First-principles data

- bare W(110), surface W atom (bonded to 10 W, and to Al of the adsorbate; level with the adsorbate-free surface's top heavy atom) beside intact adsorbed AlCl3, coverage 0.88 per nm²: r2SCAN+rVV10 (remark: at best metastable, as a reacted form is lower) d_min(W–W) 2.69 Å, longest W-W bond distance 3.17 Å, r(W_surf–Al_ads) 2.70 Å